Crystal & Space group & System & Method & γ$_{surf}$ [J/m^2] & experiment \\
\hline
γ-indium(III) selenide & - & (11$\bar{2}$0) face, terminated by Se over Se and In$_6$Se$_6$ & r²SCAN+rVV10 & 0.48 & - \\
Ni$_9$BaP$_5$ & P6$_3$/mmc, hexagonal & (0001) face, terminated by half a layer of Ba over P & r2SCAN & 1.44 & - \\
ordered In$_{0.5}$Ga$_{0.5}$N & Pmc2$_1$, orthorhombic & (110) face, terminated by InGaN$_2$ over InGaN$_2$ & r2SCAN & 1.52 & - \\
In$_2$O$_5$P & P$\bar{1}$, triclinic & (01$\bar{1}$) face, terminated by O over O and In & r2SCAN & 1.12 & - \\
eta-manganese(II) nitride & I4/mmm, tetragonal & (110) face, terminated by Mn$_3$N$_2$ over Mn$_3$N$_2$ & r2SCAN & 1.01 & - \\
NiZrSi & Pnma, orthorhombic & (100) face, terminated by half a layer of Zr over half a layer of Zr and Ni & r2SCAN & 2.52 & - \\
wurtzite indium arsenide & - & (11$\bar{2}$0) face, terminated by InAs over InAs & r²SCAN+rVV10 & 0.62 & InAs (F-43m): surface energy = 0.43 J/m² (single crystal, (110) face, indentation) \\
Sc$_3$SiSe$_2$ & C2/c, monoclinic & (110) face, terminated by half a layer of Sc over Se & r2SCAN & 1.09 & - \\